{"formula": "Ti monomer at an A step (square microfacet) on Pd(111)", "xc": "transition-state theory on r2SCAN+rVV10 with PBEsol's prefactor", "remark": "this method missed its lab check on barriers; the adatom is metastable, as it's lower once it enters or rearranges the surface; the slab's magnetism may be an artefact", "terrace hopping rate per path at 25 °C [s⁻¹]": 1.2e+11}
{"formula": "(001)-oriented monoclinic HfO2 after surface hydroxylation (7.6 × 10¹⁴ OH/cm² in bridging sites)", "case": "N atom (bonded to 2 C and Hf, and to Hf of the surface) of intact adsorbed HfCp(NMe2)3, surface coverage 0.95 nm⁻²", "xc": "PBEsol ΔSCF on r2SCAN+rVV10 geometries", "remark": "its lab check passed, but had no case like this; partly dissociated, with a bond stretched by over 18%; at best metastable, as a reacted form is lower", "EB(N 1s) (adsorbate-free surface E_vac = 0, calibrated to one experimental line) [eV]": 402.73}
{"formula": "amorphous Ga2O3", "case": "Ga atom (neighbours O at 1.90, 1.94, 1.96, 1.96 and 1.98 Å; nearest metal Ga at 2.88 Å; 2.7 Å from the defect) at an O vacancy (charge +2; the missing O was bonded to 4 Ga; nearest metals Ga at 2.0 Å, Ga at 2.1 Å, Ga at 2.5 Å, Ga at 2.7 Å and Ga at 3.1 Å)", "xc": "r2SCAN meta-GGA", "remark": "not checked against measurements; a learned potential made the glass; without the cell's charged background, about 0.2 eV higher per unit of positive charge; with the core hole its sign may differ", "initial-state Ga 1s binding energy relative to the average for gallium in the defect-free film [eV]": 0.23, "Ga 1s binding energy shift in the initial-state approximation, relative to the same atom without the defect [eV]": 0.34}
{"formula": "amorphous In-Ga-Zn-O (In:Ga:Zn = 5:1:6)", "case": "Zn atom (neighbours O at 1.88, 1.88 and 1.90 Å; nearest metal Zn at 2.63 Å; 2.14 Å from the defect) at an O vacancy (charge +2; the missing O was bonded to 2 In and 2 Zn; nearest metals Zn at 2.1 Å, In at 2.2 Å, In at 2.6 Å, Zn at 2.8 Å and Zn at 3.1 Å)", "xc": "HSE06 on r2SCAN geometries", "remark": "such values missed their lab check; a learned potential made the glass", "⁶⁷Zn quadrupolar coupling constant C_Q [MHz]": 58.2, "asymmetry ηQ of the quadrupole coupling tensor": 0.10}